{"compound": "Hf2ZrTiTe8", "system": "neutral Te vacancy (next to 2 Hf and 1 Ti) in a sheet, 36-atom cell", "method": "TM", "DOS within ~0.4 eV of E_F [states/eV per atom]": 0.422}
{"compound": "Ti₂Ir₃Sn₂", "space_group": "R3m", "method": "r2SCAN+SOC", "remark": "doubtful: it includes the strain energy of another functional's geometry", "ΔH_f [eV atom⁻¹]": -0.64}
{"compound": "YbPdZn", "system": "(001) slab, thickness ≈ 8 Å", "method": "PBEsol", "cell parameter a [Å]": 4.220, "cell length b [Å]": 6.849, "average distance from each atom to its closest neighbor [Å]": 2.645, "distance between the outermost atomic planes [Å]": 6.687}
{"compound": "RbLiHgF₆(112̄0) surface", "space_group": "P312", "system": "10.8 Å slab", "method": "MS0", "calculated minimum direct energy gap [eV]": 0.313}
{"compound": "Mg₂VNi₉", "space_group": "P4/mmm", "system": "Ta at the vanadium position (Ta_{V}), 1/4 substitution", "method": "r2SCAN+rVV10", "remark": "doubtful: it includes the strain energy of another functional's geometry", "substitution energy E_sub [eV]": -0.44}
{"compound": "NiAs-type AlAs", "system": "Sn at the Al position (Sn_{Al}), 1/18 substitution", "method": "optB86b-vdW", "remark": "doubtful: it includes the strain energy of another functional's geometry", "substitution energy E_sub [eV]": 1.01}
{"compound": "CoCuAl₃(112̄0) surface", "space_group": "R3m", "system": "8.2 Å slab", "method": "PBEsol", "workfunction [eV]": 4.10}
{"compound": "BaNiO3", "space_group": "P63mc", "system": "As substituting for Ni, 1 in 6", "method": "HSE06", "remark": "doubtful: it includes the strain energy of another functional's geometry", "substitution energy E_sub [eV]": -1.91}
{"compound": "BaB₂GeO₆", "space_group": "R3̄", "system": "Al at the Ge position (Al_{Ge}), 1/7 substitution", "method": "PET-OMat-S (machine-learned potential)", "substitution energy E_sub [eV]": -2.81}
{"compound": "YBiO₂I₂", "system": "Se at the I position (Se_{I}) (next to 1 Bi, 4 I, 4 O and 4 Y) in a sheet, 1/8 substitution", "method": "PBEsol", "remark": "doubtful", "workfunction [eV]": 6.16}
{"compound": "LaAg₂Zn(101̄0) surface", "space_group": "R3̄m", "system": "7.9 Å slab", "method": "r2SCAN", "remark": "doubtful: the cells may differ in a second way, such as a distortion that only some of them made, so their differences needn't come from the stated change", "γ_surf [J m-2]": 0.86}
{"compound": "KCNS", "space_group": "Pbcm", "system": "(010) surface, 6.6 Å film", "method": "LDA", "conduction band minimum below the vacuum level [eV]": 2.14}
{"compound": "Y₄Ag", "space_group": "I4/m", "system": "neutral interstitial Y (Yᵢ), supercell of 25 atoms", "method": "r2SCAN+SOC", "DOS within ~0.4 eV of E_F [states/eV per atom]": 1.244}
{"compound": "Pb5CdSe3Te3", "space_group": "Pmm2", "system": "Sb substituting for Pb (site 3 of 5), 1 in 10", "method": "PET-MAD-S 1.6 (machine-learned potential)", "substitution energy E_sub [eV]": 1.17}
{"compound": "HfZrS₂Se₂", "space_group": "C2/m", "system": "nanosheet, 5 monolayers", "method": "rVV10", "ionization potential (IP) [eV]": 5.99}
{"compound": "Ca₂Pd₆Sb", "space_group": "C2/m", "system": "Au at the Pd position (Au_{Pd}) (10-fold site), 1/24 substitution", "method": "HSE06", "remark": "doubtful: it includes the strain energy of another functional's geometry", "substitution energy E_sub [eV]": 0.36}
{"compound": "SnPtS₂Se₂", "space_group": "C2", "system": "Fe at the Sn position (Fe_{Sn}), 1/4 substitution", "method": "r2SCAN+rVV10", "cell spin magnetic moment [μ_B]": 4, "highest spin magnetic moment among all atomic sites [μ_B]": 3.305}
{"compound": "VW3B8", "space_group": "P6/mmm", "method": "HSE06", "remark": "doubtful: it includes the strain energy of another functional's geometry", "enthalpy of mixing ΔH_mix from the P6/mmm end members VB₂ and WB₂ [meV/atom]": 7.544}
{"compound": "Ba2SrAl2SnO9", "space_group": "P-3m1", "method": "MACE-MPA-0 (machine-learned potential)", "ΔH_f [eV atom⁻¹]": -2.56}
{"compound": "MgRh2Al", "space_group": "Fm-3m", "system": "neutral C interstitial, 32-atom cell", "method": "LDA", "DOS within ~0.4 eV of E_F [states/eV per atom]": 0.280}
{"compound": "Cd₂HgS₂Se(010) surface", "space_group": "Imm2", "system": "8.4 Å slab", "method": "mBEEF", "remark": "doubtful: it includes the strain energy of another functional's geometry", "γ_surf [J m-2]": 0.27}
{"compound": "Sr₂ZrAlO₆", "space_group": "I4/mmm", "system": "N at the O position (N_{O}), 1/18 substitution", "method": "r2SCAN", "substitution energy E_sub [eV]": 5.22}
{"compound": "HfGeO₄", "space_group": "Cmmm", "system": "neutral antisite Hf on the Ge sublattice (Hf_{Ge}), 24-atom supercell, referenced to the pure elements", "method": "MACE-MPA-0 (machine-learned potential)", "defect formation energy [eV]": -5.64}
{"compound": "Ga₃BN₃P", "space_group": "P3m1", "system": "neutral P vacancy (V_{P}), supercell of 32 atoms", "method": "PBEsol", "remark": "doubtful: the moment doesn't fit the electron count, so bands are partly filled on this k-mesh", "cell spin magnetic moment [μ_B]": 0.685, "highest spin magnetic moment among all atomic sites [μ_B]": 0.080}